First-principles data

Within r²SCAN+U, Li2PuMo2O10 [P-1] is found to have a quadrupole coupling size (Mo) of 1.84 MHz and a highest NQR line (Mo) of 0.515 MHz.